Calculated properties

Sn at the hcp Ru Σ7(0001) twist boundary (substitutional (Ru replaced), solute loading 0.75 atoms per nm²) was studied in r²SCAN + Landauer transport (remark: this method missed its lab check on pure metals' clean boundaries; may not be converged), where its segregation-induced change in GB specific resistance equals 0.061 fΩ m², its resistance-area product equals 0.688 fΩ m², its average electron reflection coefficient equals 53.7 % and its Landauer conductance divided by cross-sectional area equals 0.7805 ×10¹⁵ S/m².

Within PBEsol + Landauer transport, Mo_Al substitution at the (112)[1-10] STGB in θ-CuAl2 (GB solute coverage = 1.21 atoms nm⁻²) (remark: the same calculation in r2SCAN missed its lab check on pure metals' clean boundaries; may include another fault beside the boundary; a lower structure may exist; may not be converged) is found to have a segregation-induced change in GB specific resistance of 0.298 fΩ m², a resistance-area product of 0.814 fΩ m², an average electron reflection coefficient of 45.5 % and a Landauer conductance divided by cross-sectional area of 0.5596 ×10¹⁵ S/m².

Within r²SCAN + Landauer transport, S at the Σ5 (310)[001] symmetric tilt grain boundary in bcc W (interstitial, 6.3 solute atoms per nm²) (remark: this method missed its lab check on pure metals' clean boundaries; the solute changed the boundary's structure; may not be converged) is found to have a segregation-induced change in GB specific resistance of 1.21 fΩ m², a resistance-area product of 2.35 fΩ m², an average electron reflection coefficient of 67.1 % and a Landauer conductance divided by cross-sectional area of 0.2860 ×10¹⁵ S/m².

magnesium at a coherent Σ3 (111)[1-10] twin boundary in face-centered cubic rhodium (substitutional (Rh replaced), solute loading 5.33 atoms per nm²) was studied in r²SCAN + Landauer transport (remark: this method missed its lab check on pure metals' clean boundaries; may not be converged), where its segregation-induced change in GB specific resistance equals 0.362 fΩ m², its resistance-area product equals 0.436 fΩ m², its average electron reflection coefficient equals 49.1 % and its Landauer conductance divided by cross-sectional area equals 1.127 ×10¹⁵ S/m².